## Rb₂OsTaO₆ [No. 74]
r2SCAN results
volumetric mass density: 7.11 g cm⁻³
energy of cohesion: 5.56 eV atom⁻¹